{"formula": "Cu2Te", "sg": "C2/c", "xc": "PBE", "shortest distance from Cu to another atom [Å]": 2.503}
{"formula": "monoclinic CoCu", "sg": "#8", "xc": "PBEsol", "shortest distance from Cu to another atom [Å]": 2.447}
{"formula": "monoclinic CuAl3", "sg": "#12", "xc": "r²SCAN", "shortest distance from Cu to another atom [Å]": 2.643}